First-principles data

V6AlSn (Amm2)
functional: DFT (PBEsol)
density of states within about 0.2 eV of the Fermi energy: 0.859 states/eV per atom
G_VRH: 71.52 GPa
E_VRH: 187.8 GPa
Poisson's ratio from the Hill-averaged bulk and shear moduli: 0.313
longitudinal acoustic velocity (polycrystalline average): 6.307 km s⁻¹
polycrystalline transverse sound velocity: 3.288 km s⁻¹

Ti5Al (Cmmm)
functional: vdW-DF-cx
density of states within about 0.2 eV of the Fermi energy: 1.271 states/eV per atom